[DFT (PBEsol)] TaNbCN in P3m1 (remark: without LO-TO splitting): highest-frequency Γ mode without LO–TO splitting = 666 1/cm
[HSE06 hybrid DFT] MnZnSe₂ in Cm, #8: maximum spin magnetic moment on a single atom = 4.398 μB
[r2SCAN meta-GGA] GeBiSbTe₄, nanosheet (remark: doubtful): ionisation energy = 4.78 eV
[MS2] V₂Ir₃Cu₃ in P4̄m2, #115: magnetic moment = 0.27 μB per atom
[r2SCAN+rVV10] TaNb₅ in P2/m, #10, in the TaW₅ lattice: average DOS within approximately ±0.2 eV of the Fermi level = 1.203 states/eV per atom
[DFT (PBE)] TaAl2 in Fm-3m: a-axis lattice constant = 6.265 Å, ρ = 6.346 g/cm³, mean nearest-neighbour distance = 2.713 Å
[DFT (PBEsol)] Sc₂AsPO₈ in I4̄m2, #119, (001)-plane biaxial strain: -0.75%: cell volume per atom = 11.0 A^3/atom
[PET-OMat-S (machine-learned potential)] CoNiPCl in P3m1, #156: frequency of the lowest Γ-point optical mode (negative values denote imaginary frequencies) = 53.57 1/cm
[DFT (PBEsol)] VCrCl₆, nanosheet, uniaxial ΔL/L0 = -0.5% along the in-plane direction orthogonal to a shortest lattice vector (remark: doubtful: the cells may differ in a second way, such as a distortion that only some of them made, so their differences needn't come from the stated change): energy difference ΔE with respect to the unstrained lattice = -0.528 meV/atom, uniaxial stress (tension positive) = -0.046 N/m
[DFT (PBE)] HfZrMo₂N₄ in Cm, #8: average DOS within approximately ±0.4 eV of the Fermi level = 0.237 states/eV per atom
[revPBE+D3(BJ)] Ga₅AlN₆ in Cm, #8 (remark: doubtful: it includes the strain energy of another functional's geometry): ΔEf = -0.72 eV/atom
[Stillinger-Weber (force field)] Cd₅ZnS₅Se in P3m1, #156 (remark: without LO-TO splitting): highest-frequency Γ mode without LO–TO splitting = 441 1/cm